Calculated properties

At the HSE06 hybrid DFT level, K4Cs2SeS2 (No. 164) shows a formation energy of -1.14 eV per atom.
At the r2SCAN meta-GGA level, the manganese tungsten nitride Mn2W3N5 (No. 187) shows a formation energy of -0.53 eV per atom.
At the r2SCAN meta-GGA level, the sodium hafnium nitride Na2Hf5N6 (No. 166) shows a formation energy of -1.61 eV per atom.
At the r2SCAN meta-GGA level, HfNiH3 (R-3c) shows a formation energy of -0.20 eV per atom.
At the HSEsol level, Pb2Lu17Ta5O42 (C2) shows a formation energy of -3.34 eV per atom.
According to r²SCAN+U, MnMg2GeO6 (No. 148) has a formation energy of -2.41 eV per atom.
At the r²SCAN+rVV10 level, the lithium tantalum copper phosphide Li4TaCu3P4 (No. 215) shows a formation energy of -0.64 eV per atom.
According to r²SCAN+rVV10, In2BiO2F5 (No. 36) has a formation energy of -2.43 eV per atom.